Calculations on Al12 Fe3 Ru1 (Amm2) with HSE yield a density ρ of 3.949 g/cm3, a nearest-neighbor distance averaged over all atoms of 2.352 Å, a lattice parameter a of 6.333 Å, a lattice constant b of 8.859 Å, a c-axis length of 8.880 Å and an average bond length from Fe to its 9 closest atoms of 2.435 Å.